wurtzite CoO(0001) with 5.7 bridging OH per nm² (a model of cobalt's native oxide) versus methylated amorphous SiO2 (a model of SiOCH), with 2.8 Si-CH3 and 1.4 OH per nm², initial uptake of bis(ethylcyclopentadienyl)ruthenium after the inhibitor acetic acid (100 Pa; a layer with a one-molecule gap in each cell wherever it stays, which leaves SiOCH with none), partial pressure of the precursor: 10 Pa / transition-state theory on HSE06-D3(BJ)//r2SCAN+rVV10 (no better than guessing on published processes) (remark: r2SCAN+rVV10 missed its lab check on sticking probabilities; first steps on ideal surfaces, not a film's selectivity; one patch of a glass that a learned potential made; the limits are for a further step that takes 1 s or no time; the slab may have a lower form; this approach missed its lab check on selectivity; uptake on SiOCH may be too high; uptake on oxidised Co may be too low) / lower-bound estimate of the decadic logarithm of the uptake-rate ratio of oxidised Co to SiOCH at 150 °C -5.8 / upper limit of the common logarithm of the ratio of the uptake rate on oxidized cobalt to that on SiOCH at 150 °C -2.5